Compound	Space group	Case	Theory	Remark	Result	experiment
Sr2GaPO6	Fm-3m	-	r2SCAN	doubtful	hole effective mass (harmonic mean over directions) 1.007 m_e	-
RaSrBr4	R-3m	+3% biaxial strain in the (0001) plane, other dimensions held	HSE06+BSE	-	refractive index at λ = 589 nm from the Bethe–Salpeter equation 1.938	-
Ni5Ge	Cmmm	-	PBEsol	-	density of states within about 0.2 eV of the Fermi energy 1.245 states/eV per atom; spin polarisation near the Fermi level -26.79 %; Hill-averaged shear modulus G$_{H}$ 82.90 GPa; polycrystalline Young's modulus (Hill) 221.1 GPa; maximum spin magnetic moment on a single atom 0.182 μB; ν (Hill average) 0.334	-
Ca$_{3}$Sn$_{2}$PbSe$_{6}$	No. 12	-	r2SCAN	-	lowest zone-center optical phonon frequency (negative if imaginary) -31.48 cm⁻¹	-
Sr$_{2}$RuGa	No. 160	biaxially strained by +0.75% in the (0001) plane	PBEsol	-	cell volume per atom 32.0 Å3/atom	-
ilmenite-type ZnTiO3	R-3	-	HISS	-	calculated direct band gap 5.699 eV	band gap = 3.1 eV
In2Ge2S7	Fd-3m	-	r2SCAN	-	lowest zone-center optical phonon frequency (negative if imaginary) -67.41 cm⁻¹	-
HgZn4S3Te2	Imm2	-	r2SCAN	-	cell volume per atom 24.1 Å3/atom	-
Ga$_{2}$AlP$_{2}$As	No. 8	-	r2SCAN	-	polycrystalline P-wave velocity 6.223 km s⁻¹; transverse elastic wave velocity in the polycrystal 3.631 km s⁻¹; Debye temperature (elastic) 433.7 K	-
Ag$_{3}$CuS$_{2}$	No. 166	-	PBEsol	-	direction-averaged optical dielectric constant 6.720; n$_{∞}$ (orientational average) 2.592	-
AuBiOTe	No. 129	using the AgBiOTe cell parameters	HSE06	-	calculated band-gap energy 0.39 eV	-
Ca$_{3}$Zn$_{3}$BiAs$_{2}$H$_{3}$	No. 146	-	PBEsol	-	calculated direct band gap 1.127 eV	-
CdZnSeTe	I212121	-	Stillinger-Weber (force field)	-	cell volume per atom 28.1 Å3/atom	-
TaMoZnPt	No. 47	-	optB88-vdW	-	density of states within about 0.2 eV of the Fermi energy 0.777 states/eV per atom; mean Fermi speed 3.847 10⁵ m/s	-
HfZr$_{2}$RuN$_{4}$	No. 187	-	HSE06	-	cell volume per atom 11.3 Å3/atom	-
In$_{2}$GaP$_{3}$	No. 36	-	HSE06	-	calculated direct band gap 1.699 eV	-
Mg$_{3}$AuCu$_{2}$	No. 164	-	AM05	-	density of states within about 0.2 eV of the Fermi energy 0.294 states/eV per atom	-
Rb$_{2}$BiIO$_{6}$	No. 225	-	HSE06	-	crystallographic density D$_{x}$ 6.646 g/cc; mean nearest-neighbour distance 2.151 Å; lattice parameter along the a axis 8.446 Å; mean Rb-site bond distance (CN = 12) 2.995 Å	-
Li$_{2}$Pb	No. 63	-	HSE06	-	formation energy per atom -0.35 eV/atom	-
Be4TeS3	Pm	-	LDA	doubtful: it includes the strain energy of another functional's geometry	formation energy referenced to the R$\bar{3}$m phases of BeTe and BeS 42.34 meV/atom	-
LaCu4In2	I4/mmm	on the lattice of LaPd4In2	r2SCAN+SOC	-	density of states within about 0.2 eV of the Fermi energy 0.367 states/eV per atom	-
C$_{3}$IN	No. 11	-	rVV10	-	lowest zone-center optical phonon frequency (negative if imaginary) 35.78 cm⁻¹	-
Y$_{2}$IrCuC	No. 123	-	LDA	-	formation energy per atom -0.44 eV/atom	-
Cd$_{4}$Zn$_{2}$SeS$_{3}$Te$_{2}$	No. 5	biaxially strained by -1.5% in the (001) plane	PBEsol	-	lowest zone-center optical phonon frequency (negative if imaginary) 33.41 cm⁻¹	-
CsNa$_{2}$Bi	No. 225	-	r2SCAN	-	formation energy per atom -0.47 eV/atom	-
In$_{3}$B$_{3}$As$_{2}$Sb$_{4}$	No. 156	-	SevenNet-l3i5 (machine-learned potential)	-	cell volume per atom 22.8 Å3/atom	-
Sr$_{2}$HfSnO$_{6}$	No. 12	-	PBEsol	-	lowest zone-center optical phonon frequency (negative if imaginary) 74.05 cm⁻¹; direction-averaged optical dielectric constant 4.317; n$_{∞}$ (orientational average) 2.078	-
MgNaN	No. 40	-	vdW-DF3-opt1	-	formation energy per atom -0.09 eV/atom	-
SrZn$_{2}$AlGe	No. 107	-	LAK	-	density of states within about 0.2 eV of the Fermi energy 0.228 states/eV per atom	-
SrPbS$_{2}$	No. 166	-	PET-OMat-S (machine-learned potential)	-	cell volume per atom 27.6 Å3/atom	-
BaLaZnIn$_{3}$	No. 156	-	r2SCAN	-	formation energy per atom -0.59 eV/atom	-
scheelite CaWO$_{4}$	-	[110], [001] shear strain component = +3.38%	HISS	-	calculated direct band gap 6.702 eV; strain energy 1.532 meV/atom; τ 1.123 GPa	-